Calculated properties

Task: estimate the TM result for the ordered Hg0.5Zn0.5Se0.5Te0.5 (100) surface (Pmn21) (6.4 Å thick film).
Answer: ionization energy 5.3 eV

Q: What does EAM (force field) give for CoPdNi2 (P3m1)?
A: The volume is 12 Å³/atom.

Q: What does HSE give for the MnBiS2Br (100) surface (C2/m) (6.2 Å thick film) (remark: not the ground state)?
A: The average nearest-neighbor distance ⟨dNN⟩ is 2.525 Å, the film thickness (nucleus to nucleus) is 4.881 Å and the shortest interatomic distance is 2.440 Å.

Q: What does vdW-DF-C09 give for Li2AgAsSe2S2 (Fmm2)?
A: The hole effective mass (harmonic mean over directions) is 1.126 m_e and the ΔH_mix relative to Li2AgAsS4 (I-42m) and Li2AgAsSe4 (I-42m) is 1.557 meV atom⁻¹.